First-principles data

1. amorphous Si3N4 with 4.3 NH2 and 4.3 NH per 100 Å² of surface, WCl5 adsorbed on a full inhibitor layer of acetylacetone (enol) (bound by Hacac + NH2* → C5H7O2* + NH3; 3.4 per nm²), supercell area of 1.16 nm²: r2SCAN+rVV10 (remark: one patch of a glass that a learned potential made; the slab has a lower form) shortest distance from the molecule's W to an inhibitor's O 1.98 Å, height of the precursor's W above the undisturbed layer's top heavy atom 1.6 Å, net Bader charge of the adsorbed molecule -0.19 e